First-principles data

## the gas-phase protolysis Co(acac)2 + H2O2 → Co(acac)(OOH) + Hacac, Hacac: acetylacetone (enol), acac: acetylacetonate
ωB97X-D3(BJ) results
Co-O distance (reacting bond in the first reactant): 1.95 Å
Co-O Mayer bond order (reacting bond in the first reactant): 0.97
Hirshfeld charge on the Co in the first reactant: 0.43 e
H-O distance (reacting bond in the second reactant): 0.97 Å
H-O Mayer bond order (reacting bond in the second reactant): 0.98

## the gas-phase protolysis Co(EtCp)2 + HCOOH → Co(EtCp)(HCOO) + EtCpH, EtCpH: 1-ethylcyclopentadiene
ωB97X-D3(BJ) results
remark: a ground state's spin is unsure
Co-O distance (new bond in the first product): 2.07 Å
Co-O Mayer bond order (new bond in the first product): 0.96
Hirshfeld charge on the Co in the first product: 0.38 e